Computed values

Crystal & Theory & Remark & ΔE$_{diss}$(0 K) [eV] \\
\hline
gas-phase dissociation ZnMe(NHtBu)⁺ → ZnMe⁺ + NHtBu & ωB97M-V//ωB97X-D3(BJ) & not checked against measurements & 2.98 \\
gas-phase dissociation Al(iPr)Cl⁻ → Al(iPr) + Cl⁻ & ωB97M-V//ωB97X-D3(BJ) & not checked against measurements & 1.65 \\